DFT results

PBEsol predicts that Zr2TiSi2 in P4/mbm has a volume of 17.2 Å3/atom. BEEF-vdW gives antimony incorporated on the silicon sublattice (site 2 of 4) in Sn2Si2Ge3 in #8 (1 in 12) (remark: doubtful: it includes the strain energy of another functional's geometry) a substitutional energy of 0.44 eV. r²SCAN+SOC gives sulfur incorporated on the selenium sublattice (site 1 of 2) in 3R-NbSe2 in #160 (1 in 32) (remark: doubtful: it includes the strain energy of another functional's geometry) a substitutional energy of -0.50 eV. mBEEF gives Ag substituting for Zn in ilmenite-type ZnSiO3 in R-3 (1 in 8) a M_tot per cell of 1 μ_B and a max. atomic spin moment ms of 0.476 μ_B. SCAN+rVV10 predicts that a neutral Ge interstitial in Ge5C in P-3m1 (36-atom cell, Ge-rich) (remark: doubtful: it includes the strain energy of another functional's geometry) has a ΔEf of 1.17 eV. WC gives the (11-20) surface of CdZn2S2Te in P3m1 (6.1 Å film) an IP of 5.50 eV. r²SCAN+rVV10 predicts that LaFeCN in #129 has an electronic density of states near the Fermi level (within about 0.4 eV) of 0.388 states/eV per atom. PBEsol gives a neutral manganese vacancy in MnFeCo2 in #119 (32-atom cell, from the pure elements) (remark: doubtful: the cells may be in different spin or electronic states, so their differences needn't come from the stated change) a ΔEf of 3.52 eV. LDA gives the (11-20) surface plane of Cs2K2HgSb2 in #166 (9.1 Å film) an electron affinity (EA) of 1.95 eV. LDA gives the (100) surface of Cu2SiSSe2 in Cmc21 (17.0 Å film) a calculated lowest direct bandgap of 1.354 eV. rev-vdW-DF2 gives LuB2C2 in #127 an electronic density of states near the Fermi level (within about 0.4 eV) of 0.156 states/eV per atom. r2SCAN predicts that SrYCuS3 in #11 has a cell parameter a of 8.274 Å, a cell length b of 3.923 Å, a unit cell dimension c of 8.629 Å, a mass density of 4.102 g/cm3, a mean nearest-neighbour distance of 2.588 Å and a ∠(a, c) of the conventional cell of 103.6 deg.